{"formula": "tetragonal Al2Se2Te", "sg": "I41md", "xc": "HSE06", "cell volume per atom [A^3/atom]": 28.9}
{"formula": "LiLa2CuO2Se2", "sg": "P-4m2", "xc": "MACE-MPA-0 (machine-learned potential)", "cell volume per atom [A^3/atom]": 18.6}